PBE+D3 gives Li8 O6 Pb1 in R-3, rhombohedral ([1-100]–[0001] shear strain: +2.25%) (remark: doubtful) a hole mass (harmonic mean over directions) of 1.663 m_e.
WC predicts that Cd1 O4 Sn1 Zn1 in Imma, orthorhombic (remark: doubtful) has a hole mass (harmonic mean over directions) of 1.908 m_e.
rev-vdW-DF2 gives ordered MoSe0.25Te1.75 in P3m1, trigonal (under uniaxial strain of -1% in the [1-100] direction) a hole mass (harmonic mean over directions) of 1.585 m_e, an energy relative to the unstrained cell of 1.008 meV/atom and a uniaxial stress, positive in tension of -1.216 GPa.
r2SCAN meta-GGA predicts that GeSi11 in Cm has a hole mass (harmonic mean over directions) of 0.251 m_e.